Computed values

HISS predicts that N-on-O substitutional defect near the amorphous Al₂O₃/amorphous InGaZn₄O₇ heterointerface (0.3 Å into the amorphous Al2O3 from interface 1, at a site bonded to 1 Al + 1 Ga + 2 Zn, Fermi level at the VBM of amorphous InGaZn4O7, against N2 molecules and O2 molecules) (remark: one site in one model; not checked against measurements) has a formation energy, charge state -1 of 6.69 eV.
optB88-vdW//rev-vdW-DF2 predicts that AlHI adsorbed on Al-terminated Ni2Al3(10-11) (remark: the same calculation in rev-vdW-DF2 missed its lab check) has a formation energy relative to Al(s) and HI(g) of -2.21 eV.
optB88-vdW//rev-vdW-DF2 gives CH₂CHCH₂ adsorbed on (110)-oriented, Al/Co-terminated CoAl after prior adsorption of 6.6 AlCl per nm² (0.91 nm² cell) (remark: the same calculation in rev-vdW-DF2 missed its lab check on clean surfaces; an adsorbed state may be short-lived) a formation energy (reference species: CH₄(g), H₂(g)) of 3.31 eV and a coverage-induced change in adsorption energy from the clean surface (positive if weaker) of 1.28 eV.
r2SCAN+rVV10//rev-vdW-DF2 predicts that atomically adsorbed hydrogen on Ta-covered Al₃Ta(110) (Al-terminated, initial Ta coverage 15.8 per nm²) (1.4 nm² cell) (remark: the same calculation in rev-vdW-DF2 missed its lab check on clean surfaces) has a formation energy relative to H₂(g) of -1.27 eV and a coverage-induced change in adsorption energy from the clean surface (positive if weaker) of -1.32 eV.